Crystal & Space group & Case & Method & Remark & Result \\
\hline
epsilon-dititanium nitride & - & - & DFT-PBEsol & - & density of states within about 0.2 eV of the Fermi energy 0.475 states/eV per atom \\
Zr6NiSn2 & P-62m, no. 189 & on the lattice of Zr6NiGa2 & DFT-r2SCAN & - & density of states within about 0.2 eV of the Fermi energy 0.804 states/eV per atom \\
Hf3Rh2PdAl3 & P-62m & -2% biaxial strain in the (0001) plane & DFT-PBEsol & - & density of states within about 0.2 eV of the Fermi energy 0.465 states/eV per atom; direction-averaged in-plane stress σ_ip (positive for tension) -3.157 GPa \\
Sc3Co2Al4 & P-6, no. 174 & no spin & optB86b-vdW & - & density of states within about 0.2 eV of the Fermi energy 0.699 states/eV per atom \\
C2Si3 & Imma, no. 74 & - & DFT-PBEsol & doubtful & density of states within about 0.2 eV of the Fermi energy 0.213 states/eV per atom \\
Al4Ni3Ag & P-4m2, no. 115 & -0.8% uniaxial strain along [001] & DFT-PBEsol & - & density of states within about 0.2 eV of the Fermi energy 0.346 states/eV per atom; strain energy E_s 0.423 meV atom⁻¹; σ_uniaxial (tensile > 0) -1.196 GPa \\
Pt5InGe & P4/mmm, no. 123 & +1.5% biaxial strain in the (001) plane, other dimensions held & DFT-r2SCAN & - & density of states within about 0.2 eV of the Fermi energy 0.471 states/eV per atom; strain energy E_s 10.45 meV atom⁻¹; direction-averaged in-plane stress σ_ip (positive for tension) 6.490 GPa \\
Ba2CoAu & R3m, no. 160 & - & DFT-r2SCAN & - & density of states within about 0.2 eV of the Fermi energy 1.412 states/eV per atom; spin polarisation in the vicinity of the Fermi level -45.31 %; maximum atom-resolved spin moment 1.852 Bohr magnetons \\
AuCuNiSn & Ama2, no. 40 & - & DFT-PBEsol & - & density of states within about 0.2 eV of the Fermi energy 0.457 states/eV per atom \\
Pd3Se4 & C2/m & -0.5% uniaxial strain along [100] & DFT-HSE06 & - & density of states within about 0.2 eV of the Fermi energy 0.342 states/eV per atom \\
PdAu6In2 & C2/m, no. 12 & - & SCAN & - & density of states within about 0.2 eV of the Fermi energy 0.271 states/eV per atom \\
TiOCl (titanium(III) oxide chloride) & - & two-dimensional (2D) nanosheet & BLYP & - & density of states within about 0.2 eV of the Fermi energy 0.567 states/eV per atom \\